First-principles data

At the HSE06 level, K2BaCd2S4 in C2/m shows a calculated direct band gap of 2.824 eV.
At the PET-OMat-S (machine-learned potential) level, BaNa4Y4 in I4/mmm shows a cell volume per atom of 36 Å³/atom.
According to rev-vdW-DF2, Sc3InN4 in C2/c ((001) in-plane biaxial strain of +3%) has a hole conductivity effective mass (directional harmonic mean) of 0.494 m_e.
At the r2SCAN level, Ba4CdO5 in I4/m (with the lattice vectors of Ba4SrO5) shows an average electron effective mass of 0.41 m_e.